{"compound": "W2Mo2Ir3Pt", "space_group": "Pmm2", "system": "neutral Mo vacancy, 32-atom cell", "method": "r2SCAN", "DOS within ~0.4 eV of E_F [states/eV per atom]": 0.669}
{"compound": "FeRh2Al3", "space_group": "P4/mmm", "system": "neutral Rh vacancy, 24-atom cell", "method": "LDA", "DOS within ~0.4 eV of E_F [states/eV per atom]": 0.552}
{"compound": "hexagonal Mg3Rh2NiIn3", "space_group": "P-62m, no. 189", "system": "neutral In(Mg), cell size N_atoms = 27", "method": "r2SCAN", "DOS within ~0.4 eV of E_F [states/eV per atom]": 0.437}
{"compound": "cubic Co8Mn3AlGa4", "space_group": "Pm-3m, no. 221", "method": "HSE06", "DOS within ~0.4 eV of E_F [states/eV per atom]": 0.506, "spin polarisation of the electronic states near the Fermi level [%]": -54.53, "maximum spin magnetic moment on a single atom [μ_B]": 3.647}
{"compound": "Yb3Cu4Si4", "space_group": "C2/m", "system": "As substituting for Si (6-fold site), 1 in 12", "method": "HSE06", "DOS within ~0.4 eV of E_F [states/eV per atom]": 0.502}
{"compound": "monoclinic BiSb2GaTe6", "space_group": "Cm, no. 8", "system": "neutral Va(Te) (site 4 of 6), cell size N_atoms = 30", "method": "HISS", "remark": "doubtful: the average over energy may be far from the value at the Fermi level itself, and can even change the other way", "DOS within ~0.4 eV of E_F [states/eV per atom]": 0.242}
{"compound": "monoclinic Y4PSe2S", "space_group": "P2/m, no. 10", "system": "Cl(S), 1 out of 4", "method": "PBEsol", "DOS within ~0.4 eV of E_F [states/eV per atom]": 0.391}
{"compound": "tetragonal CrCuAl2", "space_group": "P4/mmm, no. 123", "system": "Mn(Cr), 1 out of 8", "method": "r2SCAN+rVV10", "DOS within ~0.4 eV of E_F [states/eV per atom]": 0.447, "spin polarisation of the electronic states near the Fermi level [%]": 11.28, "maximum spin magnetic moment on a single atom [μ_B]": 3.145}
{"compound": "Ba2Zn3In4Sn", "space_group": "P-4m2", "system": "Sr substituting for Ba, 10% Sr", "method": "HSE06", "DOS within ~0.4 eV of E_F [states/eV per atom]": 0.341}
{"compound": "Mo2Ru4CuAl", "space_group": "R-3m", "system": "neutral Ru vacancy (8-fold site), 32-atom cell", "method": "HSE06", "DOS within ~0.4 eV of E_F [states/eV per atom]": 0.251}
{"compound": "Ca6Ag16N", "space_group": "Im-3m", "system": "Hf substituting for Ca, 1 in 12", "method": "HSE12s", "DOS within ~0.4 eV of E_F [states/eV per atom]": 0.345}
{"compound": "Sn7Ge3Si4", "space_group": "Cm", "method": "MS2", "DOS within ~0.4 eV of E_F [states/eV per atom]": 0.146}